DFT results

DD-r2SCAN predicts that the point defect Zr_{Si} in α-quartz SiO2 (spin magnetic moments of 0 and 1 μB in charge states 0 and -1, respectively) (remark: the same atoms are lower as another defect; from an extrapolated curve; such values missed their lab check) has an E(q = -1, R_eq of q = 0) − E(q = -1, R_eq of q = -1) of 1.88 eV and a HR factor, q = -1, starting at the q = 0 geometry of 60.